Formula, Case, Theory, Remark, O–N distance [Å], Largest harmonic vibrational wavenumber with only the defect atoms free to move [cm⁻¹], QTAIM charge of that O atom [e], QTAIM charge of that N atom [e]
O-site N dopant in amorphous InGaZnO (In/Ga/Zn = 1/2/1), "charge +1, as N bonded to an O, with O bonded to Ga at 2.00 Å, Ga at 2.02 Å, and N bonded to Ga at 1.93 Å, Ga at 1.94 Å, In at 2.19 Å", r²SCAN, a learned potential made the glass, 1.506, 801, -0.90, -0.90